DFT results

crystal; space group; system; observed; functional; remark; work function φ [eV]
C; R-3m; sheet, 1 layer; C (graphene): work function 4.5 eV (monolayer, neutral graphene); HSE06; doubtful; 4.3
WVO4; Cmmm; (100) surface, 6.6 Å film; -; r2SCAN; not the ground state; 4.7